{"formula": "nitrogen on oxygen's site with extra hydrogen near the interface of amorphous SiO2 on amorphous InGaZnO4, model 2", "case": "3.5 Å into the a-InGaZnO4 from interface 2", "xc": "TASK", "remark": "one site in one model; one charge is only metastable; the glass itself may hold the carrier; the passivant doesn't stay bonded at the defect; includes a wider rearrangement of the stack; an unsure charge correction; its depth differs with its charge; the same calculation in HSE06 missed its lab check", "thermodynamic charge-state transition energy (+6/+4) measured from the valence band top of amorphous InGaZnO4 [eV]": -0.01, "thermodynamic charge-state transition energy (+5/+4) measured from the valence band top of amorphous InGaZnO4 [eV]": -0.43}